Calculated properties

ordered MoS0.25Se1.75 (space group P3m1), under biaxial strain of +1% in the (0001) plane; HSE06@PBE; computed band gap: 0.9 eV
ordered Li3OCl0.5Br0.5 (space group P4/mmm), ε_[001] = +3.6%, uniaxial; GW (G0W0 from PBE); computed band gap: 6.4 eV